{"formula": "GaN(0001) with OH on three of every four top Ga atoms and H2O on the fourth, with adsorbed SF6", "case": "non-dissociative adsorption, θ = 0.95 nm⁻²", "xc": "r2SCAN+rVV10", "remark": "the slab has an unscreened polarization field; the surface is metastable, as it has a lower form", "d_min(F_ads···H_surf), nonbonded [Å]": 2.34, "largest adsorption-induced change in S-F bond length [Å]": 0.006}